Simulation summary

Q: What does r²SCAN give for a H interstitial defect (H_i) in TiN [Fm-3m, No. 225] (alternative low-energy site, H coordinated by 1 N, 1.00 Å from the nearest ideal N position)?
A: The d_min(H-N) is 1.05 angstrom.

Task: estimate the r²SCAN result for H hopping between interstitial positions in MoN [Pnma, No. 62] (at the highest saddle for diffusion within the (100) plane, H next to 1 N, host N displaced off the lattice sites).
Answer: d_min(H-N) 1.03 angstrom, H offset from the closest perfect-lattice N position (a vacancy) 0.79 angstrom and jump length of H 1.78 angstrom